Calculations on the (100) surface of Zr3Cr2N5 in C2/m (17.5 Å film) with GGA-PBEsol yield a density of states within about 0.2 eV of the Fermi level of 0.349 states/eV per atom, a spin polarisation near the Fermi level of -25.16 % and a largest spin moment on one atom of 2.165 μB.
Calculations on a (100) film of MnCo4Ni4 (about 11 Å thick (on the ordered crystal's own axes)) with HSEsol yield a density of states within about 0.2 eV of the Fermi level of 0.219 states/eV per atom, a spin polarisation near the Fermi level of -2.96 % and a largest spin moment on one atom of 3.833 μB.